With r2SCAN+rVV10, we obtain for the reaction AlCH3(g) + H* → AlH(CH3)* (insertion in a surface bond) at a surface N atom on GaN(000-1) surface with hydrogen adatoms (H coverage of 3/4 monolayer, surface supercell of 1.05 nm²) a d(Al–N) at the TS (bond formed) of 3.12 Å, a d(Al–H) at the TS (bond formed) of 1.89 Å, a TS bond length of the N–H bond that is cleaved of 1.49 Å and a lower bound on the magnitude of the imaginary frequency at the transition state of 1277 1/cm.